{"formula": "InAlCo₂", "sg": "P3̄m1", "case": "on the lattice of Rh2AlIn", "xc": "r2SCAN", "density of electronic states g(E) within roughly 0.4 eV on either side of the Fermi level [states/eV per atom]": 0.843, "spin polarisation near the Fermi level [%]": -39.93, "largest local spin magnetic moment μ_spin [μB]": 1.175}
{"formula": "Ni₂Co₇Y₃", "sg": "R3̄m", "xc": "BEEF-vdW", "density of electronic states g(E) within roughly 0.4 eV on either side of the Fermi level [states/eV per atom]": 1.173, "spin polarisation near the Fermi level [%]": -53.35, "largest local spin magnetic moment μ_spin [μB]": 1.239}
{"formula": "Nb₂V₂O₇", "sg": "C2/m", "case": "on the lattice of V2Ti2O7", "xc": "r2SCAN", "density of electronic states g(E) within roughly 0.4 eV on either side of the Fermi level [states/eV per atom]": 0.363, "spin polarisation near the Fermi level [%]": 60.37, "largest local spin magnetic moment μ_spin [μB]": 2.147}
{"formula": "NiCuSrP₂", "sg": "C2", "xc": "r2SCAN", "density of electronic states g(E) within roughly 0.4 eV on either side of the Fermi level [states/eV per atom]": 0.330, "energy relative to the ordered I4̄m2 structure [meV/atom]": -7.784}
{"formula": "Cr₆TaGe₆", "sg": "P6/mmm", "xc": "r2SCAN", "density of electronic states g(E) within roughly 0.4 eV on either side of the Fermi level [states/eV per atom]": 0.810}
{"formula": "RuTiBaO₆", "sg": "P3̄1m", "xc": "OFR2", "density of electronic states g(E) within roughly 0.4 eV on either side of the Fermi level [states/eV per atom]": 0.794}
{"formula": "Nb4Se3S5", "sg": "Cm", "case": "Cm order with 50% unlike pairs", "xc": "rev-vdW-DF2", "density of electronic states g(E) within roughly 0.4 eV on either side of the Fermi level [states/eV per atom]": 0.545}
{"formula": "ZnAuLa", "sg": "Pnma", "case": "on the lattice of CaAuZn", "xc": "AM05", "density of electronic states g(E) within roughly 0.4 eV on either side of the Fermi level [states/eV per atom]": 0.666}
{"formula": "CrAg2", "sg": "I4/mmm", "xc": "MN15-L", "density of electronic states g(E) within roughly 0.4 eV on either side of the Fermi level [states/eV per atom]": 0.326, "largest local spin magnetic moment μ_spin [μB]": 4.101}
{"formula": "Nb₉S₈", "sg": "P1", "xc": "LDA", "density of electronic states g(E) within roughly 0.4 eV on either side of the Fermi level [states/eV per atom]": 0.462}
{"formula": "Fe₃MoTa₄", "sg": "I4/mmm", "xc": "PBEsol", "density of electronic states g(E) within roughly 0.4 eV on either side of the Fermi level [states/eV per atom]": 0.766, "spin polarisation near the Fermi level [%]": 38.81, "largest local spin magnetic moment μ_spin [μB]": 1.071}
{"formula": "Sn₂Au₃Co₃", "sg": "Pm", "case": "+2% uniaxial strain along [010], other dimensions held", "xc": "PBEsol", "density of electronic states g(E) within roughly 0.4 eV on either side of the Fermi level [states/eV per atom]": 1.021, "largest local spin magnetic moment μ_spin [μB]": 1.236, "strain energy E_s [meV/atom]": 4.194, "uniaxial normal stress (compression negative) [GPa]": 4.021}